formula; symmetry; system; experiment; method; remark; result
hexagonal Sc₃PtGa₂Al₃; P-62m, hexagonal; Zr_Sc defect, site fraction 1/9; -; MS1; doubtful: it includes the strain energy of another functional's geometry; substitution energy 0.15 eV
tetragonal CuBS₂; I-42d, tetragonal; As_Cu defect, site fraction 1/10; -; r²SCAN; -; "lattice constant a 5.081 Å; lattice constant c 8.934 Å; change in volume per atom 2.542 %"
trigonal MnFe₄Co; P3m1, trigonal; (11-20) surface, film thickness 3.6 Å; -; GGA-PBEsol; doubtful: a missing or small moment may come from starting with too little spin, or none; surface energy 3.91 J/m2
cubic Ag₃PSe₄; P-43n, cubic; neutral v_P defect, cell size N_atoms = 32; -; r²SCAN; doubtful: the cell's symmetry or starting geometry may have kept it from a lower structure; "mean outward shift of the defect site's first shell of neighbours -0.101 Å; largest shift of a host atom 0.257 Å"
Sr3Pt8Zn; Cm; neutral Pt vacancy (site 1 of 4), 36-atom cell; -; HSE12s; -; density of states within about 0.4 eV of the Fermi level 0.375 states/eV per atom
hexagonal Ti₃Co₂Cu₃; P-62m, hexagonal; Pd_Cu defect, site fraction 1/9; -; r²SCAN; -; substitution energy -0.95 eV
rhombohedral CaRuPd₂Ga₄; R-3m, rhombohedral; neutral v_Ca defect, cell size N_atoms = 32; -; rev-vdW-DF2; -; density of states within about 0.4 eV of the Fermi level 0.409 states/eV per atom
monoclinic MgSb₂F₈; C2/m, monoclinic; two-dimensional crystal, layer count 1; -; rVV10; -; hole mass (harmonic mean over directions) 3.284 m_e
TaSn3SSe7; P3m1; Nb substituting for Ta, 1 in 4; -; rVV10; -; substitution energy -0.22 eV
tetragonal SrRh₂SiAs; I4mm, tetragonal; (100) surface, film thickness 4.1 Å; -; HSE; doubtful: it includes the strain energy of another functional's geometry; surface energy 1.29 J/m2
rhombohedral Sn₃Ge₃Si₂; R3m, rhombohedral; -; -; GGA-PBEsol; -; density of states within about 0.4 eV of the Fermi level 0.169 states/eV per atom
YPt2Al; P63/mmc; -; -; r²SCAN; -; formation energy -1.28 eV/atom
tetragonal Co₄NiIn₅; P4/mmm, tetragonal; (110) surface, film thickness 4.4 Å; -; r²SCAN; -; magnetic moment 0.75 μB/atom
InGaZnO4; R3m; Mg substituting for In, 1 in 4; undoped InGaZnO4 (R-3m): band gap 3.5 eV (single crystal); HSE; -; "calculated widest gap near the Fermi level 2.970 eV; calculated gap between filled and empty levels 0.000 eV; net spin moment of the cell 1 μB; largest spin moment on one atom 0.101 μB"
orthorhombic Pb₃O₄; Pbam, orthorhombic; Br_Pb defect (site 2 of 2), site fraction 1/12; -; r²SCAN; -; "net spin moment of the cell 1 μB; largest spin moment on one atom 0.178 μB"
monoclinic InGaAl₄N₂P₄; Cm, monoclinic; -; -; r2SCAN-L; -; volume 17.4 Å³/atom
tetragonal Zr₂PdSb₃; P-4m2, tetragonal; neutral Zr_Sb defect (5-fold site), 24-atom cell, chemical potentials of the pure elements; -; HSE; doubtful: it includes the strain energy of another functional's geometry; formation energy 2.42 eV
SiSSe; Cmmm; In substituting for Si, 1 in 8; -; HSE06+D3(BJ); -; "calculated widest gap near the Fermi level 2.182 eV; calculated gap between filled and empty levels 0.000 eV"
tetragonal ZrCo₂Ni₄; I4/mmm, tetragonal; (101) surface, film thickness 11.0 Å; -; GGA-PBEsol; -; "mean distance to the nearest neighbour 2.361 Å; distance between the film's outermost nuclei 9.441 Å; shortest distance between two atoms 2.278 Å"
orthorhombic Ag₃NbSe₂Te₂; Cmm2, orthorhombic; neutral Nbᵢ defect, 32-atom cell, chemical potentials of the pure elements; -; GGA-PBEsol; -; formation energy 1.35 eV
orthorhombic RhPt₂ZnO₆; Cmmm, orthorhombic; -; -; vdW-DF-cx; -; "density of states within about 0.4 eV of the Fermi level 0.344 states/eV per atom; spin polarisation near the Fermi level -9.95 %"
rhombohedral Sc₂In₃N₅; R3m, rhombohedral; (11-20) surface, film thickness 7.0 Å; -; PET-OMAD-S (machine-learned potential); -; surface energy 1.47 J/m2
tetragonal Rh₃Ni₂; I4/mmm, tetragonal; -; -; r²SCAN; -; "lattice constant a 2.656 Å; lattice constant c 17.70 Å"
orthorhombic HfCrSi; Pnma, orthorhombic; (010) surface, film thickness 5.1 Å; -; r²SCAN; doubtful; "mean distance to the nearest neighbour 2.556 Å; distance between the film's outermost nuclei 3.749 Å; shortest distance between two atoms 2.492 Å"
rhombohedral Ga₅N₂PAs₂; R3m, rhombohedral; (11-20) surface, film thickness 5.5 Å; -; GGA-PBEsol; -; "mean distance to the nearest neighbour 2.140 Å; distance between the film's outermost nuclei 4.578 Å; shortest distance between two atoms 1.868 Å"
hexagonal HfB₂; -; -; -; v2-sregTM; -; density of states within about 0.2 eV of the Fermi level 0.103 states/eV per atom
orthorhombic CaPtH₄; Immm, orthorhombic; -; -; DFT-LDA; -; hole mass (harmonic mean over directions) 0.620 m_e
trigonal W₂Se₃Te; P3m1, trigonal; neutral v_Se defect (site 3 of 6), cell size N_atoms = 36; -; r2SCAN+rVV10; -; "mean outward shift of the defect site's first shell of neighbours -0.068 Å; largest shift of a host atom 0.071 Å"
monoclinic La₃Au₂Si₄; C2/m, monoclinic; (010) surface, film thickness 8.5 Å; -; optB88-vdW; -; density of states within about 0.2 eV of the Fermi level 0.509 states/eV per atom
tetragonal K₂NaLiTe₂; P-4m2, tetragonal; neutral Li_Na defect, cell size N_atoms = 48; -; PBEsol+D3(BJ); -; "calculated widest gap near the Fermi level 2.125 eV; calculated gap between filled and empty levels 2.125 eV"
6H-BaRuO3; P63/mmc; Se substituting for O (site 2 of 2), 1 in 18; -; r2SCAN+D3(BJ)-ATM; -; density of states within about 0.4 eV of the Fermi level 0.683 states/eV per atom
hexagonal InVSe₂; P-6m2, hexagonal; (11-20) surface, film thickness 4.9 Å; -; GGA-PBEsol; -; density of states within about 0.2 eV of the Fermi level 0.432 states/eV per atom